Mg2Cd3S3Se2 in R3m, -1.5% biaxial strain in the (0001) plane
functional: OFR2
energy relative to the unstrained cell: 4.123 meV/atom
mean in-plane stress, positive in tension: -1.429 GPa

ordered AlP0.5Sb0.5 in P-4m2, no. 115, +2% biaxial strain in the (110) plane
functional: DFT-PBEsol
energy relative to the unstrained cell: 5.739 meV/atom
mean in-plane stress, positive in tension: 1.867 GPa